KCuO (I4/mmm), gap: G0W0, wavelength: 193, thickness: 500 by r²SCAN+U → calculated Kane energy EP of the lowest direct interband transition 0.00 eV
Cs2Mg2Te3 (C2/m) by r²SCAN+rVV10 → calculated Kane energy EP of the lowest direct interband transition 0.54 eV
ordered Sb2Se1.5S1.5 (P21/m) by r²SCAN+rVV10 → calculated Kane energy EP of the lowest direct interband transition 0.45 eV
Ba3Sc2F12 (P4/mbm), gap: HSE06, wavelength: 589, thickness: 500 by r2SCAN meta-GGA → calculated Kane energy EP of the lowest direct interband transition 0.00 eV
SrSn3Te4 (P4/mmm) by r²SCAN+rVV10 → calculated Kane energy EP of the lowest direct interband transition 1.70 eV
Cs2IrOCl5 (Cmcm), gap: HSE06, wavelength: 589, thickness: 500 by r2SCAN meta-GGA → calculated Kane energy EP of the lowest direct interband transition 0.00 eV
Sr2DyTaO6 (P21/c), gap: HSE06, wavelength: 470, thickness: 500 by r2SCAN meta-GGA (remark: 4f levels left out) → calculated Kane energy EP of the lowest direct interband transition 0.23 eV
NiGa2O4 (Imma) by r²SCAN+U → calculated Kane energy EP of the lowest direct interband transition 0.00 eV, calculated energy of the absorption threshold above the fundamental gap 1.40 eV, Δn(589 nm) 0.013, 589 nm refractive index 2.07
Rb2LiNbS4 (Fddd) by r²SCAN+rVV10 → calculated Kane energy EP of the lowest direct interband transition 0.12 eV
Ba2MgH6 (P-3m1) by r2SCAN meta-GGA → calculated Kane energy EP of the lowest direct interband transition 0.00 eV
K2Fe4O7 (P-31m), gap: HSE06, wavelength: 248, thickness: 500 by r²SCAN+U → calculated Kane energy EP of the lowest direct interband transition 0.00 eV
As2Se2S (C2/m) by r2SCAN meta-GGA → calculated Kane energy EP of the lowest direct interband transition 2.21 eV
Ba2SeO5 (Pnma) by r2SCAN meta-GGA → calculated Kane energy EP of the lowest direct interband transition 0.00 eV
Sr5W3O14 (Cc), gap: HSE06, wavelength: 532, thickness: 500 by r2SCAN meta-GGA → calculated Kane energy EP of the lowest direct interband transition 0.00 eV
NaNd5Se8 (I-4) by r2SCAN meta-GGA (remark: 4f levels left out) → calculated Kane energy EP of the lowest direct interband transition 0.41 eV
ordered Mg0.25Cd0.5Zn0.25Se (I-4) by r²SCAN+rVV10 → calculated Kane energy EP of the lowest direct interband transition 10.76 eV